Compound & System & Theory & Remark & Core-level C 1s binding-energy shift (relative to C bonded to 3 H and C in gaseous hexyne) [eV] \\
\hline
amorphous SiO2 with 4.1 Si-CH3 per nm² & C atom (in C6H10; bonded to 3 H and C; one of 2 alike) of reacted 3-hexyne (turned into C7H13 (with CH3 from the slab, on Si)), coverage 0.69 per nm² & HSE06 ΔSCF on r2SCAN+rVV10 geometries & not checked against measurements; one small patch, and a learned potential made the glass; other products may be lower & -1.26 \\